RaCoAl4 (Pmma) / r²SCAN / ΔHf: -0.3 eV per atom
InTi4NbO4Te2 (P4/mmm) / GGA-PBEsol / ΔHf: -1.9 eV per atom
Ba3Si4S (I4/mcm) / r²SCAN / ΔHf: -1.0 eV per atom
Al3BC (P6_3/mmc) / r²SCAN / ΔHf: -0.2 eV per atom
Mo7Tc2Sn (Cmcm), NSP calculation / r2SCAN+rVV10 / ΔHf: 0.0 eV per atom
Na2MgSnSi4O12 (C2) / r²SCAN / ΔHf: -2.8 eV per atom
Li3Sr3Nd3Mg17Zn3 (R3m) / r²SCAN / ΔHf: -0.1 eV per atom
β-NbO(PO4) (P2_1/c) / r²SCAN / ΔHf: -2.7 eV per atom